First-principles data

## near-interface Ga vacancy, SiO2 on the polar faces of Al0.25Ga0.75N, 3.9 Å into the Al0.25Ga0.75N from interface 2 (N-face (000-1) Al0.25Ga0.75N against SiO2), site bonded to 4 N
HSE06 hybrid DFT results
remark: one site in one model; not converged with the cell's size; an unsure charge correction; this method missed its lab check; includes rebonding
vertical level above valence band of Al0.25Ga0.75N (charge -1 to -2): 2.57 eV
relaxation energy after the vertical transition (charge -1 to -2): 0.90 eV
vertical level above valence band of Al0.25Ga0.75N (charge -2 to -1): 0.97 eV
relaxation energy after the vertical transition (charge -2 to -1): 0.70 eV
mass-weighted displacement ΔQ between the charge states (-1/-2): 6.7 amu^½ Å

## N vacancy near the interface of Si3N4 deposited on the polar faces of Al0.25Ga0.75N, depth 5.9 Å in Al0.25Ga0.75N, interface 2 = N-polar (000-1) Al0.25Ga0.75N meeting Si3N4, 2 Al + 2 Ga nearest neighbours
HSE06 hybrid DFT results
remark: one site in one model; this method missed its lab check; includes rebonding
vertical level above valence band of Al0.25Ga0.75N (charge 0 to -1): 4.30 eV
relaxation energy after the vertical transition (charge 0 to -1): 0.72 eV
vertical level above valence band of Al0.25Ga0.75N (charge -1 to 0): 1.34 eV
relaxation energy after the vertical transition (charge -1 to 0): 2.24 eV
mass-weighted displacement ΔQ between the charge states (0/-1): 9.2 amu^½ Å